When the surface step Co(CH2CHCH2)(CO)3(ads) → Co(CO)3(ads) + CH2CHCH2(ads) on Co/Si-terminated CoSi(100) with a preadsorbed H coverage of 15.4 nm⁻² (1.56 nm² cell) is calculated with rev-vdW-DF2 (remark: DFT didn't follow the whole path), the Co-C distance in the transition state (breaking bond) is 2.75 Å, the magnitude of the transition state's imaginary frequency (rigid slab) is 163 cm-1, the net Bader charge on the adsorbate in the transition state is -0.56 e and the zero-point correction to the forward barrier is -0.01 eV.
We ran rev-vdW-DF2 on the dissociation of adsorbed Co(CO)4 into adsorbed Co(CO)3 and CO on the Al/Co-terminated CoAl(110) surface bearing 2.2 CH3CH(CH2)CH3 per nm² (0.91 nm² cell) and found that its Co-C distance in the transition state (breaking bond) is 2.50 Å, its magnitude of the transition state's imaginary frequency (rigid slab) is 64 cm-1, its net Bader charge on the adsorbate in the transition state is -1.36 e and its zero-point correction to the forward barrier is -0.01 eV.